Calculated properties

At the MACE-MPA-0+D3(BJ) (machine-learned potential) level, HfSnSi₂O₈ (Immm, no. 71) (remark: doubtful: the cell and its end members may not have kept one structure) shows a ΔH_mix relative to SnSiO₄ (Cmmm) and HfSiO₄ (Cmmm) of 4.149 meV atom⁻¹.